MACE-MPA-0 (machine-learned potential) predicts that NaNbS2 [P-6m2] has a heat of formation of -1.2 eV/atom.
WC predicts that RhAlCu2 [Pmm2] has a heat of formation of -0.3 eV/atom.
r2SCAN+rVV10 predicts that Ga2SeTe2 [R3m] has a heat of formation of -0.3 eV/atom.
PBEsol gives Na3Ag3Zn2NiO6 [P31m] a heat of formation of -0.8 eV/atom.
MS-PBEl gives Mg4Sn3Se5Te2 [R3m] (remark: doubtful: it includes the strain energy of another functional's geometry) a heat of formation of -0.7 eV/atom.
SevenNet-l3i5 (machine-learned potential) gives Au3VS3Te [R3m] a heat of formation of -0.3 eV/atom.
PET-MAD-S 1.6 (machine-learned potential) predicts that RbK2Cu3As2 [R-3m] has a heat of formation of -0.4 eV/atom.
PBEsol predicts that CaIrIn [Pnma] has a heat of formation of -0.4 eV/atom.
mBEEF predicts that Cu2MnHfS4 [Fmm2] (remark: doubtful: it includes the strain energy of another functional's geometry) has a heat of formation of -0.9 eV/atom.
optPBE-vdW gives Ni2AgSn4 [R-3m] a heat of formation of -0.1 eV/atom.
HSE06 predicts that Sc3NiGa3Ge2 [P-62m] has a heat of formation of -0.8 eV/atom.
BEEF-vdW gives Sc2Co3Ga [R-3m] (remark: doubtful: it includes the strain energy of another functional's geometry) a heat of formation of -0.4 eV/atom.
r2SCAN+rVV10 gives C10H4F2O2Se [Pnma] (remark: doubtful: it includes the strain energy of another functional's geometry) a heat of formation of -0.3 eV/atom.
PET-MAD-S 1.6 (machine-learned potential) gives Na2ZnBr2I2 [P1] (remark: doubtful: it relaxed to a cell whose proportions differ from the given one's by over 8%) a heat of formation of -1.4 eV/atom.
r2SCAN+D3(BJ) predicts that In2Ga3AsSb4 [R3m] has a heat of formation of -0.2 eV/atom.
r2SCAN predicts that NiGaPb2O6 [R3] has a heat of formation of -1.3 eV/atom.